diamond-cubic Ge in Fd-3m, As on Ge's site next to S on Ge's site, at the measured lattice, charge +1, atom: S with 3 Ge at 2.37 to 2.38 Å, part of the defect / PBEsol ΔSCF on r2SCAN geometries (remark: such values missed their lab check, which had only other elements; one k-point can split like atoms by about 0.3 eV; less sure, as charge may have moved towards the hole) / S 2p core-level binding energy shift relative to substitutional S on the Ge site in charge state 0 0.12 eV
tungstenite (WS₂) in P6₃/mmc, tantalum–hydrogen defect pair (Ta(W)–Hᵢ), 2H polytype, at the measured lattice, charge 0, atom: S with 2 W at 2.41 Å and 1 Ta at 2.42 Å, 2.4 Å from the defect / r2SCAN ΔSCF (remark: such values missed their lab check, which had only other elements) / ΔEB(S 2p) relative to the perfect crystal -0.25 eV / S 2p BE shift due to initial-state effects, relative to the perfect lattice -0.28 eV / final-state contribution to the S 2p core-level shift relative to the perfect crystal 0.03 eV
4H-SiC, sulfur–vacancy defect pair (S(C)–v(Si)), 4H polytype, charge -2, on the Si site with 4 C at 1.88 to 1.89 Å and the C site with 4 Si at 1.88 to 1.90 Å, atom: S with 3 Si at 2.17 to 2.19 Å, part of the defect / PBEsol ΔSCF on r2SCAN geometries (remark: such values missed their lab check, which had only other elements) / S 2p core-level binding energy shift relative to substitutional S on the C site in charge state +2 -2.44 eV
GaAs, sulfur–vacancy defect pair (S(As)–v(Ga)), charge -2, atom: S with 3 Ga at 2.37 Å, part of the defect / PBEsol ΔSCF on r2SCAN geometries (remark: such values missed their lab check, which had only other elements; one k-point can split like atoms by about 0.3 eV) / S 2p core-level binding energy shift relative to substitutional S on the As site in charge state +1 -1.15 eV
Si, sulfur–nickel defect pair (S(Si)–Niᵢ), charge +2, atom: S with 1 Ni at 2.16 Å and 3 Si at 2.31 to 2.55 Å, part of the defect / HSE06 ΔSCF on r2SCAN geometries (remark: such values missed their lab check, which had only other elements; one k-point can split like atoms by about 0.3 eV; less sure, as charge may have moved towards the hole) / S 2p core-level binding energy shift relative to substitutional S on the Si site in charge state 0 1.12 eV